At the DFT-PBEsol level, LiAlTe$_{2}$ (P$\bar{3}$m1, No. 164) shows an orientationally averaged refractive index in the long-wavelength limit of 3.295.

According to DFT-PBEsol, KTlS (P3m1, No. 156) has an orientationally averaged refractive index in the long-wavelength limit of 2.398.

At the DFT-PBEsol level, SrCaAsI (R3m, No. 160) shows an orientationally averaged refractive index in the long-wavelength limit of 2.533.

According to DFT-PBEsol, Ba$_{4}$SbI$_{2}$Cl$_{3}$ (Cm, No. 8) (remark: doubtful) has an orientationally averaged refractive index in the long-wavelength limit of 2.060.

At the DFT-PBEsol level, CaPbTe2 (R-3m) shows an orientationally averaged refractive index in the long-wavelength limit of 3.323.

According to DFT-PBEsol, CsLaSe$_{2}$ (R$\bar{3}$m, No. 166) has an orientationally averaged refractive index in the long-wavelength limit of 2.336 and a birefringence (n$_{e}$ − n$_{o}$) of -0.234.

At the DFT-PBEsol level, Lu$_{3}$ScSe$_{3}$O$_{4}$ (Amm2, No. 38) (remark: doubtful) shows an orientationally averaged refractive index in the long-wavelength limit of 4.621.

At the DFT-PBEsol level, SrPbSn$_{2}$O$_{6}$ (Imm2, No. 44) shows an orientationally averaged refractive index in the long-wavelength limit of 2.308.